Calculated properties

α-quartz SiO2 (P3221), Ga on Si's site next to N on O's site, charge 0, spin 1, about C1 symmetry, nucleus: O with 2 Si at 1.59 to 1.63 Å, 2.7 Å from the atom with the most spin by PBEsol on HSE06 geometries => isotropic ¹⁷O hyperfine coupling a -3.27 MHz, axial ¹⁷O hyperfine coupling b (A∥ = a + 2b) -1.54 MHz, quadrupole coupling eQVzz/h of ¹⁷O -4.74 MHz, net spin on the atom (in its Voronoi cell) 0.022 electrons
monoclinic hafnium(IV) oxide, Fe-for-Hf substitution, charge +2, spin 3, about C1 symmetry, nucleus: O with 1 Fe at 1.95 Å and 3 Hf at 2.24 to 2.64 Å, 1.95 Å from the atom with the most spin by DD-PBE0 on HSE06 geometries (remark: a lower, rearranged state exists) => isotropic ¹⁷O hyperfine coupling a -6.57 MHz, axial ¹⁷O hyperfine coupling b (A∥ = a + 2b) -3.24 MHz, quadrupole coupling eQVzz/h of ¹⁷O -3.36 MHz, net spin on the atom (in its Voronoi cell) 0.147 electrons